- AgGa3As2Se2 in P-4m2, Nd on Ag's site: HSE06 hybrid DFT (remark: further charges may be stable; 4f levels left out) transition level above valence band (+2/+1) 0.91 eV, transition level below conduction band (+2/+1) 0.04 eV, transition level above valence band (+1/0) 0.94 eV, transition level below conduction band (+1/0) 0.00 eV
- MgO in Fm-3m, Ga on Mg's site next to N on O's site: HSE06 hybrid DFT transition level above valence band (+2/+1) 0.38 eV, transition level below conduction band (+2/+1) 6.16 eV, transition level above valence band (+1/0) 1.58 eV, transition level below conduction band (+1/0) 4.96 eV, transition level above valence band (0/-2) 6.33 eV, transition level below conduction band (0/-2) 0.21 eV
- CdMgO₂ in Cm, monoclinic, Li_Mg, site at 0 0 0, multiplicity 2, Wyckoff letter a: HSE06 hybrid DFT transition level above valence band (+1/0) 0.56 eV, transition level below conduction band (+1/0) 1.86 eV, transition level above valence band (0/-1) 0.60 eV, transition level below conduction band (0/-1) 1.82 eV
- 2H-tungsten disulfide, (Re_W + Vac_W) complex: HSE06 hybrid DFT (remark: Re_W–v_W(-3) may not be converged) transition level above valence band (-2/-3) 1.48 eV, transition level below conduction band (-2/-3) 0.02 eV
- α-alumina in R3̄c, rhombohedral, (Hf_Al + La_Al) complex: PBE0 (remark: Hf_Al–La_Al(+3) may not be converged) transition level above valence band (+3/+2) 0.45 eV
- clinoenstatite (magnesium metasilicate) in P2₁/c, monoclinic, Vac_O, crystallographic site 4e, x/a = 0.39, y/b = 0.22, z/c = 0.51: r2SCAN with HSE06 band edges (remark: further charges may be stable) transition level above valence band (+2/0) 3.15 eV, transition level below conduction band (+2/0) 3.57 eV, transition level above valence band (0/-1) 6.61 eV, transition level below conduction band (0/-1) 0.12 eV
- InGaZnO4 in P2/m, N on O's site next to interstitial F, an ordered alloy: HSE06 hybrid DFT (remark: N_O–F_i(+2) can rearrange into a lower defect; N_O–F_i(+1) can rearrange into a lower defect; the host may rearrange around N_O–F_i(+1); N_O–F_i can rearrange into a lower defect) transition level above valence band (+2/+1) 0.04 eV, transition level below conduction band (+2/+1) 2.94 eV
- Bi₂O₆S in C2/c, monoclinic, Oᵢ: DD-RSH-CAM transition level above valence band (+2/0) 0.86 eV, transition level below conduction band (+2/0) 3.94 eV, transition level above valence band (0/-2) 2.32 eV, transition level below conduction band (0/-2) 2.48 eV
- orthorhombic inverse perovskite Ca₃SiO in Pnma, orthorhombic, Caᵢ: HSE06 hybrid DFT (remark: further charges may be stable) transition level above valence band (+2/+1) 0.60 eV, transition level below conduction band (+2/+1) 0.01 eV, transition level above valence band (+1/0) 0.61 eV, transition level below conduction band (+1/0) 0.00 eV
- ZrS2 in P63mc, P on S's site, site 2b at 1/3 2/3 0.38: r2SCAN+rVV10 with HSE06 band edges transition level above valence band (+1/0) 0.37 eV, transition level below conduction band (+1/0) 1.41 eV, transition level above valence band (0/-1) 0.62 eV, transition level below conduction band (0/-1) 1.17 eV
- δ′-strontium metasilicate, Hᵢ: DD-RSH-CAM transition level above valence band (+1/-1) 6.05 eV, transition level below conduction band (+1/-1) 2.71 eV
- HZO in Pc, monoclinic, (W_Hf + Y_Zr) complex, long-range-ordered alloy: HSE06 hybrid DFT transition level above valence band (+1/0) 3.18 eV, transition level below conduction band (+1/0) 2.40 eV, transition level above valence band (0/-1) 3.69 eV, transition level below conduction band (0/-1) 1.89 eV, transition level above valence band (-1/-2) 4.96 eV, transition level below conduction band (-1/-2) 0.63 eV
- monoclinic hafnium oxide, (La_Hf + W_Hf) complex: HSE06 hybrid DFT transition level above valence band (+2/+1) 0.40 eV, transition level below conduction band (+2/+1) 5.28 eV, transition level above valence band (+1/0) 3.09 eV, transition level below conduction band (+1/0) 2.59 eV, transition level above valence band (0/-1) 3.73 eV, transition level below conduction band (0/-1) 1.96 eV
- zircon-type hafnium silicate, (Al_Si + B_Si) complex: HSE06 hybrid DFT (remark: Al_Si–B_Si can rearrange into a lower defect) transition level above valence band (0/-1) 1.34 eV, transition level below conduction band (0/-1) 5.90 eV, transition level above valence band (-1/-2) 1.44 eV, transition level below conduction band (-1/-2) 5.80 eV
- Cd₂Hg₂MgTe₅ in I4̄m2, tetragonal, Vac_Te, Wyckoff position 2c at (0, 0.5, 0.25): HSE06 hybrid DFT transition level above valence band (+2/0) 0.76 eV, transition level below conduction band (+2/0) 0.28 eV
- K2LiGaF6 in Fm-3m, Ba on K's site: HSE06 hybrid DFT transition level above valence band (+1/-1) 7.59 eV, transition level below conduction band (+1/-1) 1.44 eV
- ZnMgSeS in R3m, rhombohedral, Hᵢ: r2SCAN with HSE06 band edges transition level above valence band (+1/-1) 1.65 eV, transition level below conduction band (+1/-1) 1.37 eV
- CdMgTe₂ in Cm, monoclinic, Co_Mg, site at 0.25 0 0.75, multiplicity 2, Wyckoff letter a: HSE06 hybrid DFT transition level above valence band (0/-1) 1.99 eV, transition level below conduction band (0/-1) 0.40 eV
- AlGaCu₂Te₄ in I4̄, tetragonal, Vac_Te: r2SCAN+rVV10 with HSE06 band edges (remark: further charges may be stable) transition level above valence band (0/-2) 0.94 eV, transition level below conduction band (0/-2) 0.65 eV
- BeZn₃Se₄ in I4̄2m, tetragonal, Se_Zn, Wyckoff position 4d (0, 0.5, 0.25): HSE06 hybrid DFT (remark: further charges may be stable) transition level above valence band (+2/+1) 0.23 eV, transition level below conduction band (+2/+1) 2.75 eV, transition level above valence band (+1/0) 0.63 eV, transition level below conduction band (+1/0) 2.34 eV, transition level above valence band (0/-2) 2.02 eV, transition level below conduction band (0/-2) 0.95 eV
- LaPS in Pnma, S vacancy, site 4c at 0.01 0.25 0.31: DD-RSH-CAM transition level above valence band (+2/+1) 0.68 eV, transition level below conduction band (+2/+1) 0.07 eV, transition level above valence band (+1/0) 0.74 eV, transition level below conduction band (+1/0) 0.02 eV
- AgBi2Se3Cl in P21/m, Sn on Bi's site, site 2e at 0.19 0.25 0.93: HSE06 hybrid DFT transition level above valence band (+1/-1) 0.49 eV, transition level below conduction band (+1/-1) 0.61 eV
- WScN₃ in R3c, rhombohedral, Sc_W: DD-RSH-CAM transition level above valence band (+3/-3) 1.28 eV, transition level below conduction band (+3/-3) 1.11 eV
- Y₂SrSi₃O₁₀ in P1̄, triclinic, Vac_Si, site multiplicity 2, Wyckoff letter i, coordinates 0.17, 0.23, 0.04: r2SCAN with HSE06 band edges (remark: further charges may be stable) transition level above valence band (+3/+2) 0.52 eV, transition level below conduction band (+3/+2) 6.30 eV, transition level above valence band (+2/+1) 0.57 eV, transition level below conduction band (+2/+1) 6.24 eV, transition level above valence band (+1/0) 1.95 eV, transition level below conduction band (+1/0) 4.86 eV